{"compound": "Na3PtIn3O8", "space_group": "R-3m", "method": "NEVPT2", "position of the Cr³⁺ ⁴T_2 absorption band [eV]": 1.968, "Cr³⁺ ⁴T1(F) band energy [eV]": 2.98}